DFT results

With LDA, we obtain for Ga substituting for Ge (GaGe) in HfCoGe [P4/nmm, #129] (site fraction 1/8) (remark: doubtful: it includes the strain energy of another functional's geometry) a substitution energy of 0.63 eV.
Calculations on Hf substituting for Zr (HfZr) (site 1 of 2) in Zr$_{3}$Ta$_{4}$C$_{7}$ [C2/m, #12] (site fraction 1/9) with PET-OMAD-S (machine-learned potential) yield a substitution energy of -0.08 eV.
With r²SCAN, we obtain for B substituting for Si (BSi) in Cs$_{2}$SiF$_{6}$ [Fm$\bar{3}$m, #225] (site fraction 1/4) (remark: doubtful) a substitution energy of 8.56 eV.
Calculations on Se substituting for S (SeS) (5-fold site) in Na$_{2}$PdS$_{2}$ [Cmc2$_{1}$, #36] (site fraction 1/20) with MACE-MPA-0 (machine-learned potential) yield a substitution energy of 0.10 eV.
Calculations on Au substituting for Ni (AuNi) in Rh$_{3}$NiZn$_{4}$ [P4/mmm, #123] (site fraction 1/4) with WC (remark: doubtful: it includes the strain energy of another functional's geometry) yield a substitution energy of 0.06 eV.
With PBEsol, we obtain for In substituting for Cr (InCr) in Cr$_{3}$Si [Pm$\bar{3}$n, #223] (site fraction 1/24) a substitution energy of 3.94 eV.
Calculations on As substituting for Ge (AsGe) (site 7 of 7) in Pt$_{5}$Ni$_{3}$Ge$_{7}$Si [Pm, #6] (site fraction 1/21) with r²SCAN yield a substitution energy of 0.30 eV.
Calculations on Cd substituting for In (CdIn) in Pt$_{7}$In [Fm$\bar{3}$m, #225] (site fraction 1/8) with PBEsol (remark: doubtful) yield a substitution energy of 0.48 eV.
With TM, we obtain for Rh substituting for Fe (RhFe) in L12 FePt$_{3}$ (site fraction 1/8) (remark: not the ground state; doubtful: it includes the strain energy of another functional's geometry) a substitution energy of 0.56 eV.
Calculations on Nb substituting for Ti (NbTi) in TiTaWAl [F$\bar{4}$3m, #216] (site fraction 1/8) with r²SCAN yield a substitution energy of 0.70 eV.
Calculations on Pt substituting for Ag in IrAg2Zn8 [Immm] (1 in 8) with PBEsol yield a substitution energy of -1.40 eV.
With PBEsol, we obtain for Li substituting for Si (site 2 of 3) in HP2-SiS2 [P21/c] (1 in 12) a substitution energy of 1.68 eV.
Calculations on Pb substituting for Ge (PbGe) in LaIr$_{2}$GeP [Cmme, #67] (site fraction 1/6) with optB86b-vdW (remark: doubtful: it includes the strain energy of another functional's geometry) yield a substitution energy of 1.79 eV.
With r2SCAN+D3(BJ), we obtain for P substituting for S (PS) in Cu$_{2}$GeSSe$_{2}$ [Cm, #8] (site fraction 1/6) a substitution energy of 0.45 eV.
With HSE06, we obtain for Cu substituting for Au in Lu2Au2In [P4/mbm] (1 in 12) a substitution energy of 1.03 eV.
With PET-OMat-S (machine-learned potential), we obtain for Ge substituting for P (GeP) (next to 1 Al, 2 Ga and 1 In) in InGa$_{4}$Al$_{3}$P$_{8}$ [P$\bar{4}$2m, #111] (site fraction 1/16) a substitution energy of 1.59 eV.
Calculations on Lu substituting for Sc (LuSc) in Sc$_{2}$NO [R$\bar{3}$m, #166] (site fraction 1/26) with PBEsol yield a substitution energy of 0.55 eV.
Calculations on Si substituting for Ge (SiGe) (8-fold site) in Pd$_{25}$Ge$_{9}$ [P$\bar{3}$, #147] (site fraction 1/9) with r2SCAN+rVV10 yield a substitution energy of -0.58 eV.
With PET-OMat-S+D3(BJ) (machine-learned potential), we obtain for Gd substituting for Hf (GdHf) in 1T-HfS$_{2}$ (site fraction 1/9) a substitution energy of 0.47 eV.
With r²SCAN, we obtain for Cu substituting for Co (CuCo) in CoAl$_{5}$ [I4/mcm, #140] (site fraction 1/4) a substitution energy of 1.17 eV.
Calculations on Mg substituting for Ag (MgAg) in AgZn$_{7}$Ga$_{4}$ [P$\bar{3}$m1, #164] (site fraction 1/4) with optB88-vdW (remark: doubtful: it includes the strain energy of another functional's geometry) yield a substitution energy of -0.30 eV.
With r²SCAN, we obtain for Ca substituting for Y (CaY) in Y$_{2}$RuNi [P4/mmm, #123] (site fraction 1/16) a substitution energy of 1.16 eV.
Calculations on Ta substituting for Nb (TaNb) in Nb$_{4}$FeP [P4/mcc, #124] (site fraction 1/16) with HSE06 yield a substitution energy of -0.06 eV.
Calculations on Ga substituting for Hg in HgZn3Te4 [Pmn21] (1 in 4) with HSE06 (remark: doubtful) yield a substitution energy of 0.80 eV.